Calculated properties

gaseous Bi(OtBu)3, name: tris(tert-butoxo)bismuth | G0W0@ωB97X-D3(BJ)//ωB97X-D3(BJ) (remark: not checked against measurements) | binding energy of occupied level 20 counted down from the HOMO, degenerate levels counted once: 19.6 eV | binding energy of occupied level 21 counted down from the HOMO, degenerate levels counted once: 22.0 eV | binding energy of occupied level 22 counted down from the HOMO, degenerate levels counted once: 22.4 eV | binding energy of occupied level 23 counted down from the HOMO, degenerate levels counted once: 24.5 eV | binding energy of occupied level 24 counted down from the HOMO, degenerate levels counted once: 29.4 eV | binding energy of occupied level 25 counted down from the HOMO, degenerate levels counted once: 29.9 eV